Simulation summary

[G₀W₀@r²SCAN + r²SCAN+rVV10 relaxation energies] alpha-MoTe2, La_Mo (remark: less sure for a partly filled d or f shell; a charge may not be stable; not converged with the cell's size; not checked against measurements): transition level above valence band (-2/-3) = 0.95 eV
[HSE06] ordered Ga0.75Al0.25P (P-43m, cubic), Mo_Ga, ordered phase of the alloy (remark: less sure for a partly filled d or f shell): transition level above valence band (+1/0) = 1.03 eV, transition level below conduction band (+1/0) = 1.26 eV, transition level above valence band (0/-1) = 1.72 eV, transition level below conduction band (0/-1) = 0.57 eV
[r²SCAN with HSE06 band edges] Si2CN4 (Aea2, orthorhombic), Pt_Si (remark: spin-orbit coupling matters here, and is left out; less sure for a partly filled d or f shell; an unsure finite-size correction; the carriers may be the host's own; a charge may not be stable; the host's gap may be too narrow): transition level above valence band (-2/-3) = 4.59 eV, transition level below conduction band (-2/-3) = 1.19 eV, transition level above valence band (-3/-4) = 5.39 eV, transition level below conduction band (-3/-4) = 0.38 eV
[DD-RSH-CAM] ordered ZnSe0.25S0.75 (P-43m, cubic), Sc_Zn, ordered phase of the alloy (remark: less sure for a partly filled d or f shell; a lower state may be missing; a charge may not be stable; this method missed its lab check): transition level above valence band (+1/0) = 3.39 eV, transition level below conduction band (+1/0) = 0.31 eV, transition level above valence band (0/-1) = 3.45 eV, transition level below conduction band (0/-1) = 0.25 eV
[HSE06] InGaZnO4 (P2/m, monoclinic), Sn_Ga-V_Zn pair, cation-ordered structure, total magnetic moment 1 μB for q = +2 and 0 μB for q = +1 (remark: one charge is never the lowest (negative U)): transition level above valence band (+2/+1) = 1.05 eV, transition level below conduction band (+2/+1) = 1.97 eV
[HSE06] ordered Mg0.75Cd0.25Te (P-43m, cubic), Si_Cd, ordered phase of the alloy (remark: spin-orbit coupling matters here, and is left out; the host's gap may be too narrow): transition level above valence band (+2/+1) = 1.20 eV, transition level below conduction band (+2/+1) = 1.56 eV, transition level above valence band (+1/0) = 1.44 eV, transition level below conduction band (+1/0) = 1.31 eV
[DD-r²SCAN] monoclinic HfO2 (P21/c, monoclinic), La_Hf-Ta_Hf pair, lowest-energy configuration for each charge state (remark: not checked against measurements): transition level above valence band (0/-1) = 5.20 eV, pressure coefficient of the transition level's height above the valence band (0/-1) = 18 meV/GPa, pressure coefficient of the transition level's depth below the conduction band (0/-1) = -10 meV/GPa
[r²SCAN with HSE06 band edges] ordered Mg0.125Zn0.875Se (F-43m, cubic), B_i, ordered phase of the alloy (remark: a lower state may be missing; the guest may have taken a host atom's site; the host's gap may be too narrow): transition level above valence band (+3/+1) = 1.00 eV, transition level below conduction band (+3/+1) = 1.50 eV